Formula; Space group; Case; Method; Remark; Result
Y3CuO6; P-1; V on Cu's site, in equilibrium with the phases into which the crystal would decompose; r2SCAN with HSE06 band edges; further charges may be stable; formation energy (charge +2, Fermi level at VBM) -0.28 eV
Bi2SrO6; P-31m; Sr on the Bi site, host decomposition products as atomic reservoirs; r2SCAN with HSE06 band edges; further charges may be stable; formation energy (charge +3, Fermi level at VBM) -0.62 eV
TaHoO4; C2/c; native Ta interstitial, optimal growth conditions for forming the defect; r2SCAN with HSE06 band edges; -; formation energy (charge +1, Fermi level at VBM) 0.62 eV
defect chalcopyrite Ga2ZnSe4; -; native Ga interstitial, optimal growth conditions for forming the defect; r2SCAN with HSE06 band edges; further charges may be stable; "formation energy (charge +3, Fermi level at VBM) -2.35 eV; formation energy (charge -1, Fermi level at VBM) 6.02 eV"
C; Fd-3m; substitutional Zn impurity, optimal growth conditions for forming the defect; r2SCAN with HSE06 band edges; -; "formation energy (charge -1, Fermi level at VBM) 12.04 eV; formation energy (charge -2, Fermi level at VBM) 15.27 eV"
trirutile-type Li2GeF6; -; Sb atom occupying a Ge lattice site, optimal growth conditions for forming the defect; r2SCAN with HSE06 band edges; -; formation energy (charge 0, Fermi level at VBM) 1.33 eV
rhombohedral AlF3; -; Ti atom occupying an Al lattice site, optimal growth conditions for forming the defect; r2SCAN with HSE06 band edges; -; "formation energy (charge +1, Fermi level at VBM) -5.05 eV; formation energy (charge 0, Fermi level at VBM) 0.34 eV; formation energy (charge -1, Fermi level at VBM) 9.06 eV"
αII-VO5P; -; Nb atom occupying a vanadium lattice site, optimal growth conditions for forming the defect; r2SCAN+rVV10 with HSE06 band edges; -; formation energy (charge 0, Fermi level at VBM) 0.62 eV
zircon-type ScPO4; I41/amd; Mn atom occupying a Sc lattice site, optimal growth conditions for forming the defect; r2SCAN with HSE06 band edges; -; "formation energy (charge +1, Fermi level at VBM) 0.33 eV; formation energy (charge 0, Fermi level at VBM) 1.40 eV"
pabstite (SnBaSi3O9); -; Si on the Sn site, optimal growth conditions for forming the defect; r2SCAN with HSE06 band edges; -; "formation energy (charge +1, Fermi level at VBM) -0.34 eV; formation energy (charge 0, Fermi level at VBM) 0.79 eV"
rhombohedral MoS2; -; Mo-site vacancy, optimal growth conditions for forming the defect; r2SCAN+rVV10 with HSE06 band edges; -; "formation energy (charge -2, Fermi level at VBM) 5.82 eV; formation energy (charge -3, Fermi level at VBM) 7.40 eV; formation energy (charge -4, Fermi level at VBM) 8.86 eV"
Ba4Nb2TeO12; R3m; Ti on Nb's site, site 3a at 0 0 0.29, in the growth that favours it most; r2SCAN with HSE06 band edges; -; "formation energy (charge 0, Fermi level at VBM) 1.37 eV; formation energy (charge -1, Fermi level at VBM) 2.30 eV"
Ca4Ta2O9; P21/c; Ca on Ta's site, site 4e at 0.33 0.51 0.16, in the growth that favours it most; r2SCAN with HSE06 band edges; -; formation energy (charge +3, Fermi level at VBM) -0.15 eV
ordered Ba0.75Sr0.25O; Cmmm; La atom occupying a Ba lattice site, Wyckoff position 4f (0.25, 0.25, 0.5), growth conditions most favorable for the defect; r2SCAN with HSE06 band edges; further charges may be stable; "formation energy (charge +1, Fermi level at VBM) -3.40 eV; formation energy (charge 0, Fermi level at VBM) -0.01 eV"
Y6WO12; R-3; W on Y's site, in the growth that favours it most; r2SCAN with HSE06 band edges; -; "formation energy (charge +3, Fermi level at VBM) -8.37 eV; formation energy (charge +2, Fermi level at VBM) -5.00 eV; formation energy (charge +1, Fermi level at VBM) -1.52 eV; formation energy (charge 0, Fermi level at VBM) 2.40 eV; formation energy (charge -1, Fermi level at VBM) 7.36 eV"
UK2O4; I4/mmm; Co atom occupying a U lattice site, optimal growth conditions for forming the defect; r2SCAN with HSE06 band edges; -; "formation energy (charge +2, Fermi level at VBM) 1.09 eV; formation energy (charge +1, Fermi level at VBM) 1.88 eV; formation energy (charge 0, Fermi level at VBM) 3.25 eV; formation energy (charge -1, Fermi level at VBM) 4.41 eV; formation energy (charge -2, Fermi level at VBM) 6.06 eV; formation energy (charge -3, Fermi level at VBM) 8.92 eV"
ordered Ga0.5Al1.5O3; R-3; native Ga interstitial, optimal growth conditions for forming the defect; r2SCAN with HSE06 band edges; -; "formation energy (charge +3, Fermi level at VBM) -6.37 eV; formation energy (charge +2, Fermi level at VBM) -0.55 eV; formation energy (charge +1, Fermi level at VBM) 4.55 eV"
Sr2GeO4; Fddd; Cl atom occupying an O lattice site, optimal growth conditions for forming the defect; r2SCAN with HSE06 band edges; -; formation energy (charge +1, Fermi level at VBM) -1.09 eV
Zn3O9S2; P21/m; native O interstitial, optimal growth conditions for forming the defect; r2SCAN with HSE06 band edges; -; formation energy (charge +2, Fermi level at VBM) 1.61 eV
TiSrO3; P4mm; Al atom occupying a Ti lattice site, optimal growth conditions for forming the defect; r2SCAN with HSE06 band edges; By its imaginary polar vibration the perfect crystal would distort at 0 K, and these numbers are for the undistorted form; formation energy (charge -1, Fermi level at VBM) 1.56 eV
In2SrSe4; Fddd; Mn atom occupying an In lattice site, Wyckoff position 32h (0.09, 0.0, 0.95), at the chemical potential limit most favourable to the defect; r2SCAN+rVV10 with HSE06 band edges; -; "formation energy (charge +2, Fermi level at VBM) 0.55 eV; formation energy (charge +1, Fermi level at VBM) 0.38 eV; formation energy (charge 0, Fermi level at VBM) 0.81 eV"
Ca2NF; Fd-3m; interstitial F, in the growth that favours it most; r2SCAN with HSE06 band edges; -; "formation energy (charge +2, Fermi level at VBM) -0.04 eV; formation energy (charge 0, Fermi level at VBM) 0.56 eV"
Al2K3As3; P21/m; Mn atom occupying an Al lattice site, optimal growth conditions for forming the defect; r2SCAN+rVV10 with HSE06 band edges; -; "formation energy (charge +2, Fermi level at VBM) 0.51 eV; formation energy (charge +1, Fermi level at VBM) 0.39 eV; formation energy (charge 0, Fermi level at VBM) 0.59 eV; formation energy (charge -1, Fermi level at VBM) 1.23 eV"
Ba2CaTeO6; Fm-3m; La on Ba's site, in the growth that favours it most; r2SCAN with HSE06 band edges; further charges may be stable; formation energy (charge +1, Fermi level at VBM) -2.06 eV
rhombohedral BaTiO3; R3m; interstitial Ni, in the growth that favours it most; r2SCAN with HSE06 band edges; further charges may be stable; "formation energy (charge +4, Fermi level at VBM) -3.88 eV; formation energy (charge +3, Fermi level at VBM) -3.28 eV; formation energy (charge +2, Fermi level at VBM) -2.20 eV; formation energy (charge +1, Fermi level at VBM) 0.65 eV"
In3GaN4; Cm; V on Ga's site, in equilibrium with the phases into which the crystal would decompose; r2SCAN with HSE06 band edges; "further charges may be stable; Its formation energy is below zero at every Fermi level, so either the crystal takes up this defect in bulk, or a competing phase that would limit it isn't listed"; "formation energy (charge +2, Fermi level at VBM) -2.10 eV; formation energy (charge +1, Fermi level at VBM) -1.11 eV; formation energy (charge 0, Fermi level at VBM) -0.11 eV"
β-K2SO4-type Ba2SiO4; -; N atom occupying an O lattice site, Wyckoff position 4c at (0.49, 0.25, 0.58), growth conditions giving the defect its lowest formation energy; r2SCAN with HSE06 band edges; -; "formation energy (charge +3, Fermi level at VBM) -1.49 eV; formation energy (charge +2, Fermi level at VBM) -1.53 eV; formation energy (charge +1, Fermi level at VBM) 0.04 eV"
Bi6HfO16P2; C2; Bi on the Hf site, optimal growth conditions for forming the defect; r2SCAN with HSE06 band edges; -; "formation energy (charge +1, Fermi level at VBM) -0.64 eV; formation energy (charge -1, Fermi level at VBM) 2.44 eV; formation energy (charge -2, Fermi level at VBM) 6.61 eV; formation energy (charge -3, Fermi level at VBM) 10.47 eV"
Mo2O11P2; Pnma; Nb atom occupying a Mo lattice site, Wyckoff position 4c at (0.25, 0.25, 0.48), growth conditions giving the defect its lowest formation energy; r2SCAN with HSE06 band edges; -; "formation energy (charge +2, Fermi level at VBM) -1.01 eV; formation energy (charge 0, Fermi level at VBM) 2.69 eV; formation energy (charge -1, Fermi level at VBM) 4.26 eV"
ordered Hf0.25Zr0.75O2; P1; Nb atom occupying a Hf lattice site, optimal growth conditions for forming the defect; r2SCAN with HSE06 band edges; -; "formation energy (charge +1, Fermi level at VBM) -3.49 eV; formation energy (charge 0, Fermi level at VBM) 0.50 eV; formation energy (charge -1, Fermi level at VBM) 4.85 eV"
CuScSb2S5; Cmc21; Gd on Sb's site, site 4a at 0 0.35 0.78, in the growth that favours it most; r2SCAN+rVV10 with HSE06 band edges; -; "formation energy (charge 0, Fermi level at VBM) 0.26 eV; formation energy (charge -1, Fermi level at VBM) 2.10 eV; formation energy (charge -2, Fermi level at VBM) 3.48 eV"
C8H12Br2O4; P21/c; F atom occupying an O lattice site, Wyckoff 4e, x = 0.45, y = 0.14, z = 0.26, equilibrated with the competing phases the compound would decompose into; r2SCAN+rVV10 with HSE06 band edges; -; formation energy (charge +1, Fermi level at VBM) -0.76 eV